Q: What does GGA-PBE give for CsPt4Ge4 (space group I4/m)?
A: The V/N is 21.2 Å^3/atom.

Task: estimate the r²SCAN+rVV10 result for MoHg3O6 (space group C2, monoclinic).
Answer: V/N 15.2 Å^3/atom

Task: estimate the r²SCAN result for Hf11CaRb2N16 (space group P-3m1, trigonal).
Answer: V/N 15.2 Å^3/atom

Q: What does r²SCAN give for BaCu5S4 (space group Cm)?
A: The V/N is 17.9 Å^3/atom.

Q: What does r²SCAN+rVV10 give for Th2Y6N7 (space group Fm-3m, cubic)?
A: The V/N is 16.5 Å^3/atom.

Task: estimate the r²SCAN result for InLi3K2O4 (space group Ibam, orthorhombic).
Answer: V/N 14.0 Å^3/atom

Q: What does GGA-PBE give for RuLa2 (space group Fm-3m, cubic)?
A: The V/N is 29.2 Å^3/atom.

Q: What does r²SCAN+rVV10 give for PbTiGeO6 (space group P312)?
A: The V/N is 11.1 Å^3/atom.

Q: What does r²SCAN+rVV10 give for AlInZnSe4 (space group I-4, tetragonal)?
A: The V/N is 25.2 Å^3/atom.